Simulation summary

Compound	Space group	Functional	Remark	Enthalpy of formation [eV atom⁻¹]	experiment
La2HfN2S2	P-6m2, #187	r2SCAN+rVV10	doubtful: it includes the strain energy of another functional's geometry	-1.73	-
tritin tetranitride	I-43d, #220	SCAN	doubtful: it includes the strain energy of another functional's geometry	0.28	-
MgMnS2	R3m, #160	GGA-PBEsol	not the ground state	-0.90	-
lithium calcium orthosilicate	I-42m, #121	r²SCAN	-	-2.95	-
niobium(III) nitride	P6_3mc, #186	GGA-PBE	doubtful: it includes the strain energy of another functional's geometry	-0.95	NbN (ε, hexagonal, P63/mmc): formation enthalpy = -236.6 kJ/mol
HfZr2N3	P-3m1, #164	PET-OMAD-S (machine-learned potential)	-	-1.97	-
CdZnSeTe	Pmm2, #25	PET-OMat-S (machine-learned potential)	-	-0.54	-
AlB2P3	P3m1, #156	r²SCAN	doubtful: it includes the strain energy of another functional's geometry	-0.31	-